Simulation summary

Calculations on substitutional lanthanum at the Hf site in the 180° polarization domain wall lying on (110) in Pca2_1 Hf0.5Zr0.5O2 (with the tetragonal pattern reversed and the polar layers in register, cations ordered in planes that alternate along c, charge -1, defect at (0, 0, 0) of the non-polar parent's cell, one defect per 74 Å² of wall) with HSE06 on r²SCAN+rVV10 geometries (remark: not checked against measurements; the wall slides freely from some places; the wall is held partway through a step, so it depends on the defects' spacing; uncorrected for its images' field, which can attract the wall) yield an E_bind (defect–wall, positive when attractive) of 0.100 eV.